DFT results

Compound  Symmetry  System  Functional  Remark  Result
Lu  P63/mmc  -0.75% uniaxial strain along [11-20]  WC  -  density of states within about 0.2 eV of the Fermi energy 1.728 states/eV per atom; mean carrier speed at the Fermi energy 2.901 10⁵ m/s
Co2Ni4PdPt  Pmmm  -  r²SCAN  doubtful: the cells may be in different spin or electronic states, so their differences needn't come from the stated change  magnetic moment per atom 0.95 Bohr magnetons per atom
CaGaSSb  R3m  -  LDA  -  m_e* 0.05 m₀
AsNb9O25  P4/n  +1.5% uniaxial strain parallel to [110]  HSE06  -  m_e* 1.09 m₀